LuPd$_3$Se$_4$ (Pm$\bar{3}$n, No. 223) by r2SCAN => formation energy per atom -0.82 eV atom⁻¹
tetragonal SmPd₅Au₄ (P4/m, no. 83) by r2SCAN (remark: 4f moments left out) => magnetic moment per atom 0.00 μB per atom
(SF3)(BF4) (P23) by HSE06 => computed lowest direct bandgap 7.73 eV
Rb4ZnSnBi2Te2 (Pccm), temperature: 300 by Boltzmann equation in PET-MAD, on a structure that the potential relaxed and DFT didn't => average phonon thermal conductivity at room temperature from Boltzmann transport with an ML potential 0.50 W/m-K, lattice thermal conductivity along the most conductive direction at room temperature from the Boltzmann transport equation with a machine-learned potential 0.75 W/m-K, Boltzmann-transport lattice thermal conductivity κ$_l$ along the poorest-conducting direction at room temperature from a machine-learned force field 0.28 W/m-K, anisotropy factor κ$_{lat}$(max)/κ$_{lat}$(min) at room temperature from the BTE with MLIP force constants 2.71, average isotopically pure lattice thermal conductivity at room temperature (BTE, machine-learning potential) 0.50 W/m-K, average phonon linewidth as a percentage of frequency at room temperature from a BTE calculation with a machine learning potential (MLP) 4.07 %
MnCoRhSi (F$\bar{4}$3m, No. 216) by r2SCAN => formation energy per atom -0.59 eV atom⁻¹
WOF$_4$ (I4, No. 79) by r2SCAN+rVV10 => computed VBM–CBM gap 5.00 eV
CdGe2Se2 (P-3m1), (11-22) surface by r2SCAN => surface energy per unit area 0.52 J/m²
GeSiO4 (I-4) by G₀W₀@r2SCAN, with spin-orbit coupling where it matters, averaged at 300 K, over all directions => average hole effective mass (G0W0) 9.80 m0
Ni$_3$Rh$_8$ (C2/m, No. 12) by r2SCAN => mass density 11.56 g/cm³, decomposition energy (negative if stable) 40 meV atom⁻¹, cohesive energy of the solid 5.19 eV atom⁻¹, D(E$_F$) 1.23 per eV per atom
Lu$_3$NiC$_4$ (Immm, No. 71) by r2SCAN => formation energy per atom -0.39 eV atom⁻¹
Mg$_4$HfN$_4$ (Cmcm, No. 63) by r2SCAN => V/N 12.9 A^3/atom
Hf$_2$FeCo (Fm$\bar{3}$m, No. 225) by r2SCAN => V/N 15.7 A^3/atom
Li$_2$ZnGa (1 0 0) (P$\bar{4}$3m, No. 215) by r2SCAN => surface energy per unit area 0.89 J/m²
Cu4MgNb2Te8 (P-4m2) by r2SCAN's bands fitted to HSE06's (with spin-orbit coupling) => input bandgap (HSE06+SOC) 1.22 eV
CdAlBiTe (R3m, No. 160), temperature: 600, bands: hse06, carriers: holes, doping: 19 by phonons at Γ and the response to a field (r2SCAN+rVV10) => ε$_{static}$ as supplied to AMSET 13.9, effective polar optical phonon energy 23 meV
RhBO$_3$ (P6$_3$22, No. 182) by r2SCAN => fraction of the positive contribution to thermal expansion canceled by modes with negative Grüneisen parameters at room temperature (r2SCAN) 0.00 %, mean linear thermal expansion coefficient at room temperature within the full quasi-harmonic approximation (r2SCAN) 4.5 ppm/K